First-principles data

Al8AsP3Sb4 (R3m, No. 160), under uniaxial strain of +3% in the [11-20] direction by revPBE (remark: doubtful: it includes the strain energy of another functional's geometry) => energy relative to the unstrained structure 0.799 meV atom⁻¹
ordered HgI0.25Cl1.75 (Pm, No. 6) by PET-OMat-S (machine-learned potential) (remark: doubtful: it relaxed to a cell whose proportions differ from the given one's by over 8%; without LO-TO splitting) => top zone-centre optical mode 312 1/cm